Simulation summary

HSE06 hybrid DFT run on baddeleyite-type HfO2, C interstitial defect, most favourable atomic arrangement for each defect charge (remark: the supercell may bias an open shell's anisotropy; not checked against measurements) finished: sensitivity of the defect formation energy to biaxial tensile strain in the (001) plane, charge state +1, electron chemical potential at the VBM = -115 meV/%, dE_f/dε (uniaxial stress ∥ [100], tensile ε > 0, q = +1, E_F = E_VBM) = -8 meV/%